Calculations on LaNiO2 [P4/mmm] (-0.8% biaxial strain in the (001) plane) with LDA+U (remark: doubtful) yield a lowest ω_opt(Γ) (< 0 if imaginary) of 36.13 cm⁻¹. Calculations on rhombohedral ordered CoGeS₀.₅Te₁.₅ [R3m] with DFT (PBEsol) yield a ΔEf of -0.10 eV per atom.